DFT results

- MgZnO2 in P3m1: r²SCAN crystal density 4.28 g/cm3, energy of cohesion 4.47 eV/atom
- KCr2O4 in P21/m: r2SCAN+U crystal density 3.70 g/cm3, decomposition energy ΔE_d (compound minus competing phases) 47 meV/atom, electronic density of states at the Fermi level N(E_F) 0.43 per eV per atom